Calculated properties

Dy5AsS5 [C2/m]
functional: r²SCAN
shear modulus G: 51 GPa
modulus of elasticity: 126 GPa